wurtzite-stannite Cu₂MgSiS₄, (010) in-plane biaxial strain of -3.6%; r²SCAN; longest distance from S to its first shell of neighbours: 2.429 Å; strain normal to the (010) plane: 3.766 %